Computed values

compound	system	theory	remark	mean ICOHP of the intact back bonds to La before the modification (surface O bonded to 1 H of the added atoms) [eV]	mean ICOHP of the intact back bonds to La after the modification (surface O bonded to 1 H of the added atoms) [eV]
initially bare hexagonal La2O3(0001), after adsorbing 11.6 HF per nm²	1.20 nm² cell	r²SCAN+rVV10	a rebuilt layer, which a real surface needn't reach; from a provisional projection	-3.91	-2.73